DFT results

reactant complex of the gas-phase reaction Si(CH3)2(N(CH3)2)2 + SiH3OH → Si(CH3)2(OSiH3)(N(CH3)2) + HN(CH3)2, singlet; second reactant: a molecular model of a lone silanol, in its smallest model; surface modeled: silica by ωB97X-D3(BJ) => Si-N distance (bond that the reaction breaks) 1.77 Å, Si-N Mayer bond order (bond that the reaction breaks) 0.93, H-O distance (bond that the reaction breaks) 0.99 Å, H-O Mayer bond order (bond that the reaction breaks) 0.85, Si-O distance (bond that the reaction forms) 3.68 Å, Si-O Mayer bond order (bond that the reaction forms) 0.03
TS1 for Si–N bond cleavage in Si(OH)3-NHBH2 (SiBN cluster model) by aqueous OH⁻, 3 further explicit waters, etchant at 1 mol/L, associative path; at this point: Si-O forms by B3LYP-D4/C-PCM => Si-N distance (bond to the leaving group) 1.775 Å, magnitude of the imaginary frequency 218 cm-1, Si-O distance (forming bond) 2.316 Å, angle between the forming bond and the bond to the leaving group 176 degrees